Compound	Case	Functional	Remark	ΔH_rxn(298 K) [eV]
reaction 1/2 [Cu(Me-amd)]2(g) + 1/2 chd(g) → Cu(s) + HMe-amd(g) + 1/2 C6H6(g)	HMe-amd: N,N'-dimethylacetamidine, Me-amd: N,N'-dimethylacetamidinate, chd: 1,3-cyclohexadiene	CCSD(T) with measured sublimation enthalpies	-	-0.29
reaction Ti(CH3)2Cp2(g) + 5 Al(CH3)3(g) + 17/2 H2(g) → Al3Ti(s) + 2 AlCp(g) + 17 CH4(g)	-	ωB97M(2) with measured sublimation enthalpies and rev-vdW-DF2's formation energy of the solid	the same calculation in ωB97M-V missed its lab check	-8.47
reaction Ni(dmap)2(g) + 2 AlH(CH3)2(g) → Ni(s) + 2 Al(dmap)(CH3)2(g) + H2(g)	dmap: 1-dimethylamino-2-propoxide	CCSD(T) with measured sublimation enthalpies	-	-4.68
reaction 5 MoH2Cp2(g) + 6 SiH3Cl(g) → Mo5Si3(s) + 10 CpH(g) + 3 SiCl2(g) + 9 H2(g)	-	ωB97M-V with measured sublimation enthalpies and rev-vdW-DF2's formation energy of the solid	this method missed its lab check	-1.30
the reaction 9/2 [Cu(iPr-amd)]2(g) + 9 [Al(CH3)2Cl]2(g) → Cu9Al4(s) + 9 Al(iPr-amd)Cl2(g) + 5 Al(CH3)3(g) + 21 CH3(g)	iPr-amd: N,N'-diisopropylacetamidinate	ωB97M-V with measured sublimation enthalpies and rev-vdW-DF2's formation energy of the solid	this method missed its lab check	27.80
reaction Rh(EtCp)(chd)(g) + 14 H2O(g) → Rh(s) + C6H6(g) + 7 CO2(g) + 39/2 H2(g)	chd: 1,3-cyclohexadiene	ωB97M-V with measured sublimation enthalpies	this method missed its lab check	5.53
reaction Pt(MeCp)(CH3)3(g) + CH3CH(CH3)OH(g) → Pt(s) + cyclo[C(CH2)CHCHCHCH](g) + CH3C(CH3)O(g) + 3 CH4(g)	-	CCSD(T) with measured sublimation enthalpies	-	-1.43
reaction Co(tmeda)Cl2(g) + 5/3 Al(N(CH3)2)3(g) → CoAl(s) + 2/3 AlCl3(g) + 5 CH3NCH2(g) + 3/2 C2H4(g) + 2 HCN(g) + 9/2 H2(g) + CH4(g)	tmeda: tetramethylethylenediamine	ωB97M-V with measured sublimation enthalpies and rev-vdW-DF2's formation energy of the solid	this method missed its lab check	8.38